DFT results

With B3LYP-D4/C-PCM with no outer waters, we obtain for the water-solvated [Sn(CH₂N₅)(OH)(H₂O)₂] complex (distorted seesaw, singlet, ligand bound by 1 ring N; ligand, in any protonation state: 5-aminotetrazolate) a Sn–N(ring) bond length of 2.269 Å, a Sn–OOH distance of 2.086 Å, a shortest Sn–OH2 bond length of 2.578 Å and a length of the longest tin–water bond of 2.584 Å.